DFT results

Compound, Symmetry, Method, Result
MgHf2O5, Cmcm, DFT-r2SCAN, occupation n_5d per Hf atom 1.7; mean energy of the filled hafnium 5d states measured from the valence band edge -2.92 eV; occupation n_2p per O atom 5.1; mean energy of the filled oxygen 2p states measured from the valence band edge -1.92 eV
VMo2S4, C2/c, DFT-r2SCAN, electric field gradient Vzz at V -1.95 ×10²¹ V/m²; quadrupole asymmetry parameter for vanadium 0.45; absolute value of eQV_zz/h at the vanadium nucleus 2.45 MHz; maximum vanadium nuclear quadrupole resonance (NQR) frequency 0.514 MHz
CsSSeU, R3m, r2SCAN+rVV10, formation energy -1.7 eV atom⁻¹
GaMnNd3S7, P63, DFT-r2SCAN, absolute value of eQV_zz/h at the gallium nucleus 2.87 MHz; maximum gallium nuclear quadrupole resonance (NQR) frequency 1.44 MHz